DFT results

## CdHfBr6 (space group P-31c)
r2SCAN+rVV10 results
energy of formation: -1.4 eV per atom

## stannane (space group I41/a)
rev-vdW-DF2 results
energy of formation: 0.3 eV per atom

## LaBiF8 (space group Cccm)
r²SCAN results
energy of formation: -2.9 eV per atom

## Zr9O (space group C2/m)
r²SCAN results
energy of formation: -0.6 eV per atom

## grattarolaite (Fe3O3(PO4)) (space group R3m)
r²SCAN results
energy of formation: -1.9 eV per atom

## Sr2CaMgSi2 (space group Pccm)
r²SCAN results
energy of formation: -0.5 eV per atom

## Ca2C3 (space group Pnnm)
r²SCAN results
energy of formation: -0.2 eV per atom

## Mn3InO5 (space group R3m)
r2SCAN+U results
energy of formation: -2.0 eV per atom

## LiEuAlH6 (space group F-43m)
r²SCAN results
energy of formation: -0.4 eV per atom

## LiCoVSiO6 (space group C2)
r2SCAN+U results
energy of formation: -2.4 eV per atom

## ordered Sr1.75Ca1.25Cd (space group P4mm)
r²SCAN results
energy of formation: -0.2 eV per atom

## selenium dioxide (space group Ibam)
r2SCAN+rVV10 results
energy of formation: -0.7 eV per atom
experimental value: SeO2 (P42/mbc): formation enthalpy -230 kJ/mol (298 K)

## Sr2CrTcO6 (space group P4/mmm)
r²SCAN results
energy of formation: -2.6 eV per atom

## GdCrS3 (space group Pnma)
PBE results
energy of formation: -1.4 eV per atom

## CsBa7Ge3Bi (space group Pm)
r2SCAN+rVV10 results
energy of formation: -0.7 eV per atom

## Li5DyS4 (space group R-3m)
r²SCAN results
energy of formation: -1.7 eV per atom